Calculated properties

Within PET-OMat-S (machine-learned potential), NiPd (P-6m2) (3 + 3 superlattice) is found to have a V/N of 13 Å^3/atom.